First-principles data

compound; system; functional; remark; E_vac − EF [eV]
ReSSe; 2D form; GGA-PBE; doubtful; 4.2
TaMoSe3Te; sheet, -1% biaxial strain in its plane; r²SCAN; doubtful; 5.5
Ta4MoS10 (tantalum molybdenum sulfide); 2D form; r²SCAN; -; 6.0
VSSe; 2D form; MS2; doubtful; 5.0
ZrSnTe4 (zirconium tin telluride); 2D form; MS2; -; 5.3
NiSBr; 2D form; GGA-PBE; -; 5.3
SnSeTe; 2D form; GGA-PBEsol; doubtful; 5.3
NbMoTe4 (niobium molybdenum telluride); 2D form; rev-vdW-DF2; -; 5.0
CdNiTiTe4 (cadmium nickel titanium telluride); 2D form, strained +1% along both in-plane axes; WC; doubtful; 4.7
NbSe2 (niobium selenide); 2D form, strained +1.5% along both in-plane axes; GGA-PBE; -; 5.6
TaWSe4 (tantalum tungsten selenide); 2D form; LDA; -; 5.6
TiPtSe2Te2; 2D form, uniaxially strained by +4% along a shortest lattice vector; WC; doubtful; 4.4
Hf4SSeTe6; sheet, on the lattice of Mo4SSeTe6; LDA; doubtful; 4.8
SnReS4 (tin rhenium sulfide); 2D form; GGA-PBE; -; 5.5
GeBiSbS4; 2D form, strained +3.2% along both in-plane axes; LDA; doubtful; 6.3
MoTe2 (molybdenum telluride); 2D form, uniaxially strained by +6% along a shortest lattice vector; LDA; -; 5.0